rev-vdW-DF2 run on the reaction cyclo[CH2CH2CH2CH2CH2]* → cyclo[CH2CH2CH2CH2CH]* + H* on Mo(111) (remark: not checked against measurements) finished: ΔE_rxn (species adsorbed separately) = -0.37 eV
rev-vdW-DF2 run on loss of one H atom from adsorbed AlH(CH3)Cl to the Al/Co-terminated CoAl(110) surface, leaving Al(CH3)Cl* and H* (remark: this method puts whole depositions too far uphill) finished: ΔE_rxn (species adsorbed separately) = -0.15 eV
optB88-vdW//rev-vdW-DF2 run on step in which adsorbed CH2C(C)CH and adsorbed O react to give adsorbed CH2C(C)C and adsorbed OH on Ru(0001) (remark: not checked against measurements) finished: ΔE_rxn (species adsorbed separately) = 1.01 eV
rev-vdW-DF2 run on the reaction Ta(NH2)Br* → Ta(HBr)(NH)* on N-terminated ε-TaN(10-11) (remark: this method puts whole depositions too far uphill) finished: ΔE_rxn (species adsorbed separately) = 2.13 eV
r2SCAN on r2SCAN+rVV10 geometries run on normal-density SiO2 continuous random network generated by bond switching, reaction Si-O + HF → Si-F + H-O of one molecule with one Si-O bond, attack on the Si of an SiO4 unit at one 1.64 Å bond chosen for a low saddle point, leaving O shared by 2 Si with a bridging angle of 129° (remark: the same calculation in r2SCAN+rVV10 missed its lab check on reaction energies; the glass is a bond-switching model) finished: reaction energy relative to the gas-phase molecule and the pristine glass (negative = exothermic) = -0.21 eV
r2SCAN+rVV10//rev-vdW-DF2 run on splitting of CH3CH(C)NC(CH3)O* into co-products CH3C(O)N* and CH3CHC* on the (0001) face of cobalt (remark: not checked against measurements) finished: ΔE_rxn (species adsorbed separately) = -0.51 eV
RPBE//rev-vdW-DF2 run on elementary step RuCl2* → RuCl* + Cl* on the Ru/Si-terminated (110) surface of RuSi in the CsCl structure type (remark: this method puts whole depositions too far uphill) finished: ΔE_rxn (species adsorbed separately) = 0.38 eV
HSE06-D3(BJ)//r2SCAN+rVV10 run on otherwise bare Si(001)-(2×1), reaction BH2* → BH* + H* (decomposition of an adsorbed fragment; the group's H moves to a surface Si atom that is three or more bonds from its site, and its B atom bonds to a surface Si atom that is two bonds from its site) at neighbouring atoms of two dimers in one row (Si-BH2 and Si-H), surface cell area 2.36 nm² (remark: not checked against measurements; a state with two lone dangling bonds may have a lower, spin-polarized form; the reference surface isn't in its lowest form; the surface rearranged as it relaxed) finished: reaction energy ΔE = -0.66 eV
rev-vdW-DF2 run on the reaction IrCl3* → IrCl2* + Cl* on Ir(111) (remark: this method puts whole depositions too far uphill; a bond is so stretched that an adsorbate may be little more than its pieces) finished: ΔE_rxn (species adsorbed separately) = -0.30 eV
r2SCAN+rVV10 run on β-Si3N4(0001) with a mixed termination of 6.0 NH2 nm⁻² and 6.0 NH nm⁻², etch step (*N)2(*NH)Zr(NH2) + HCl(g) → (*N)2(*NH)ZrCl + NH3(g) (HCl replacing NH2; Zr in place of the reacting Si atom; the site also has a dative bond to *NH), 1.50 nm² supercell (remark: not checked against measurements) finished: reaction energy ΔEr (free reactants → free products) = -1.52 eV, energy of reaction from infinitely separated reactants to surface-bound products prior to desorption = -1.94 eV, desorption energy of the gas-phase product = 0.42 eV
r2SCAN+rVV10//rev-vdW-DF2 run on step in which adsorbed H2O and adsorbed Cl react to give adsorbed HCl and adsorbed OH on Rh(111) (remark: not checked against measurements; the slab's lower magnetic state isn't used) finished: ΔE_rxn (species adsorbed separately) = 1.56 eV
rev-vdW-DF2//r2SCAN+rVV10 run on clean (111) facet of Cu, reaction [C6H8]H* + RuO4 → [C6H8]ORuO2(OH)* at a full inhibitor layer of 1-hexyne (bound by BuCCH → C6H9* + ½ H2; 6.1 per nm²), 1.48 nm² surface unit cell (remark: not checked against measurements) finished: energy of the adsorbed products relative to the separated reactants = -1.04 eV
RPBE//rev-vdW-DF2 run on the reaction TiCl4* + AlCl2* → AlCl3* + TiCl3* on Al-terminated Al3Ti(110) (remark: this method puts whole depositions too far uphill) finished: ΔE_rxn (species adsorbed separately) = 0.10 eV
rev-vdW-DF2 run on TiNI2* dissociation into TiI2* and N* on the N/Ti-terminated TiN(100) surface (remark: this method puts whole depositions too far uphill) finished: ΔE_rxn (species adsorbed separately) = 2.82 eV
r2SCAN+rVV10//rev-vdW-DF2 run on the reaction IrF6* + AlH2* → IrF5* + AlH2F* on Al/Ir-terminated IrAl(110) (remark: this method puts whole depositions too far uphill; the surface itself rearranges; a bond is so stretched that an adsorbate may be little more than its pieces) finished: ΔE_rxn (species adsorbed separately) = -3.53 eV
r2SCAN+rVV10 run on otherwise H-covered GaN(0001), reaction NH2* + H* → NH3(g) (recombinative desorption) at two neighbouring top atoms (Ga-NH2 and Ga-H), H on three top atoms in four, 1.05 nm² cell (remark: not checked against measurements; the surface rearranged as it relaxed) finished: overall reaction energy, products separated = 2.86 eV, reaction energy ΔE before by-product desorption, products adsorbed = 1.17 eV, desorption energy of the gaseous product = 1.69 eV